Task: estimate the HISS result for an O monovacancy neighboring Al incorporated on the Ga sublattice in monoclinic Ga$_{2}$O$_{3}$ (mean bond lengths 2.00 Å to the 6 O neighbours of the Ga site and 1.87 Å to the 3 Ga neighbours of the O site, net magnetization 1 μB at charge +1 and 0 μB at charge 0, metastable configuration of charge +1) (remark: one charge is never the lowest (negative U); the pair isn't bound at some charges; such barriers missed their lab check, and real ones can be far lower).
Answer: Marcus capture barrier (electron capture at charge +1) 0.22 eV

Task: estimate the HSE06 result for a native Si interstitial neighboring a B substitutional in c-Si (total magnetic moment 1 μB for q = 0 and 0 μB for q = -1) (remark: one charge is never the lowest (negative U); such barriers missed their lab check, and real ones can be far lower).
Answer: Marcus capture barrier (electron capture at charge 0) 0.01 eV and Marcus capture barrier (hole capture at charge -1) 0.30 eV